Computed values

Calculations on Co4SSe2Te (space group C222, orthorhombic) with PBEsol yield a density of states N(E) averaged over approximately E_F ± 0.4 eV of 0.832 states/eV per atom.
With PBEsol, we obtain for paramontroseite VO2 (-2% uniaxial strain along [001]) a density of states N(E) averaged over approximately E_F ± 0.4 eV of 0.512 states/eV per atom, a spin polarization near E_F of 85.12 %, a largest on-site spin moment of 0.771 Bohr magnetons, an E(ε) − E(0) of 1.037 meV atom⁻¹ and a uniaxial stress (tension positive) of -1.520 GPa.
With OFR2, we obtain for AuSn2Sb3 (space group Cc, monoclinic) a density of states N(E) averaged over approximately E_F ± 0.4 eV of 0.190 states/eV per atom.
Calculations on Pd2AlSn (space group P21/c, monoclinic) (-2.4% uniaxial strain along [001], other dimensions held) with r²SCAN+D3(BJ)-ATM (remark: doubtful) yield a density of states N(E) averaged over approximately E_F ± 0.4 eV of 0.246 states/eV per atom and an E(ε) − E(0) of 6.371 meV atom⁻¹.
Calculations on TaW3S5Te3 (space group Pm, monoclinic) with HSE06+D3(BJ) yield a density of states N(E) averaged over approximately E_F ± 0.4 eV of 0.272 states/eV per atom.
With r²SCAN, we obtain for MnAu5 (space group Pmmn, orthorhombic) (+1.2% biaxial strain in the (100) plane) a density of states N(E) averaged over approximately E_F ± 0.4 eV of 0.307 states/eV per atom, a spin polarization near E_F of -17.69 % and a largest on-site spin moment of 4.222 Bohr magnetons.
With r²SCAN, we obtain for Sr2Au10AlGa (space group P-4m2, tetragonal) (-3% uniaxial strain along [001]) a density of states N(E) averaged over approximately E_F ± 0.4 eV of 0.311 states/eV per atom and a uniaxial stress (tension positive) of -4.603 GPa.
Calculations on RuCo2Ni2Si10 (space group R3m, rhombohedral) (at 12 GPa) with HSE06 yield a density of states N(E) averaged over approximately E_F ± 0.4 eV of 0.198 states/eV per atom.
With LDA, we obtain for Ti2ZrMoS8 (space group P2/m, monoclinic) (-2.25% uniaxial strain along [100]) a density of states N(E) averaged over approximately E_F ± 0.4 eV of 0.446 states/eV per atom and a largest on-site spin moment of 0.001 Bohr magnetons.
Calculations on Hf3TiPd12 (space group P-3m1) with PBEsol yield a density of states N(E) averaged over approximately E_F ± 0.4 eV of 0.237 states/eV per atom.
Calculations on Pd2CuPb (space group Pmmn, orthorhombic) with LDA (VWN) yield a density of states N(E) averaged over approximately E_F ± 0.4 eV of 0.411 states/eV per atom.
Calculations on Ta3CoAu2Zn6 (space group Cmmm, orthorhombic) with optB86b-vdW (remark: not the ground state) yield a density of states N(E) averaged over approximately E_F ± 0.4 eV of 0.559 states/eV per atom, a spin polarization near E_F of -24.11 % and a largest on-site spin moment of 1.161 Bohr magnetons.
Calculations on Nb3GaC2 (space group P63/mmc, hexagonal) with r²SCAN-L yield a density of states N(E) averaged over approximately E_F ± 0.4 eV of 0.327 states/eV per atom.
Calculations on Gd2Mn2O7 (space group C2/m, monoclinic) (on the lattice of Gd2Ti2O7) with r²SCAN yield a density of states N(E) averaged over approximately E_F ± 0.4 eV of 0.232 states/eV per atom, a spin polarization near E_F of 100 % and a largest on-site spin moment of 6.776 Bohr magnetons.
With AM05, we obtain for Mg3PtPd8 (space group R-3m, rhombohedral) a density of states N(E) averaged over approximately E_F ± 0.4 eV of 0.649 states/eV per atom.
Calculations on In5BP6 (space group C2/m, monoclinic) with TM yield a density of states N(E) averaged over approximately E_F ± 0.4 eV of 0.316 states/eV per atom.